Calculated properties

1. Sr2Cr3O8 (P-1): r²SCAN+U mean on-site force constant Φ_ii of Sr 133 N/m, mean on-site force constant Φ_ii of Cr 400 N/m, mean on-site force constant Φ_ii of O 205 N/m
2. Na2BO2(OH) (Pnma): DFT (r2SCAN) mean on-site force constant Φ_ii of Na 58 N/m, mean on-site force constant Φ_ii of H 190 N/m, mean on-site force constant Φ_ii of B 639 N/m, mean on-site force constant Φ_ii of O 348 N/m
3. Ca₄Se₃S (#13): r²SCAN+rVV10 mean on-site force constant Φ_ii of Ca 84 N/m, mean on-site force constant Φ_ii of Se 92 N/m, mean on-site force constant Φ_ii of S 83 N/m
4. CoNiSi₄ (#123): DFT (r2SCAN) mean on-site force constant Φ_ii of Co 274 N/m, mean on-site force constant Φ_ii of Ni 225 N/m, mean on-site force constant Φ_ii of Si 186 N/m
5. eta-AuSn₄ (#68): DFT (r2SCAN) mean on-site force constant Φ_ii of Au 71 N/m, mean on-site force constant Φ_ii of Sn 59 N/m
6. CaC₄O₄ (#141): DFT (r2SCAN) mean on-site force constant Φ_ii of Ca 102 N/m, mean on-site force constant Φ_ii of C 825 N/m, mean on-site force constant Φ_ii of O 419 N/m
7. Y₃Pd₂Si₃ (#63): DFT (r2SCAN) mean on-site force constant Φ_ii of Y 115 N/m, mean on-site force constant Φ_ii of Pd 95 N/m, mean on-site force constant Φ_ii of Si 121 N/m
8. K2Sn(NH2)6 (R-3): DFT (r2SCAN) mean on-site force constant Φ_ii of K 42 N/m, mean on-site force constant Φ_ii of Sn 355 N/m, mean on-site force constant Φ_ii of N 554 N/m, mean on-site force constant Φ_ii of H 255 N/m